Simulation summary

compound  symmetry  system  method  remark  result
Ge₂P₂S₆  Pc  electron carriers  r2SCAN with spin–orbit coupling  -  highest power factor over relaxation time (300 K) 7.6 ×10¹⁰ W/(m K² s); highest power factor over relaxation time (600 K) 16 ×10¹⁰ W/(m K² s); highest power factor over relaxation time (900 K) 21 ×10¹⁰ W/(m K² s)
CdAg₂SiSeS₃  Cm  -  r2SCAN  signs depend on the cell's orientation  piezoelectric strain coefficient (d11) -0.2 pC/N; piezoelectric strain coefficient (d12) 0.9 pC/N; piezoelectric strain coefficient (d13) -0.1 pC/N; piezoelectric strain coefficient (d15) 17.7 pC/N; piezoelectric strain coefficient (d24) -14.3 pC/N; piezoelectric strain coefficient (d26) -0.2 pC/N
V₃Mg₂NaO₁₀  P1̄  -  r2SCAN  -  strongest infrared line 687 cm-1; strongest infrared line's intensity 2957 km/mol; total infrared intensity 12663 km/mol; highest polar longitudinal frequency 1033 cm-1
hexagonal close-packed titanium  -  600 K  r2SCAN  -  frequency below which heat is carried (50%) 154 cm-1; frequency below which heat is carried (90%) 219 cm-1